compound  case  functional  remark  ⁸⁹Y isotropic hyperfine coupling constant [MHz]  axial component b of the ⁸⁹Y hyperfine tensor (where A∥ = a + 2b) [MHz]
cubic Y2O3  Ca_Y-N_O, charge -1, spin 1/2, on the Y site with 6 O at a mean 2.28 Å, about C1 symmetry, nucleus: Y with 5 O at 2.25 to 2.37 Å and 1 N at 2.30 Å, 2.3 Å from the atom with the most spin  r²SCAN on HSE06 geometries  the isotropic part lacks core polarization  8.47  -0.41